At the r²SCAN ΔSCF on r²SCAN+rVV10 geometries level, a surface Cu atom (bonded to 9 Cu, and to Sn of the adsorbate; level with the adsorbate-free surface's top heavy atom; one of 2 alike) beside intact adsorbed Sn(NMe2)4 on bare Cu(111) (coverage 0.67 per nm²) (remark: its lab check passed, but had no case like this; partly dissociated, with a bond stretched by over 18%; at best metastable, as a reacted form is lower) shows a core-level Cu 2p3/2 binding energy (from the Fermi level, calibrated to one measured line) of 932.78 eV, a core-level Cu 2p3/2 binding-energy shift (relative to the substrate's own line) of -0.02 eV, an initial-state part of the Cu 2p3/2 shift (relative to the substrate's own line) of -0.10 eV and a final-state (screening) part of the Cu 2p3/2 shift (relative to the substrate's own line) of 0.08 eV.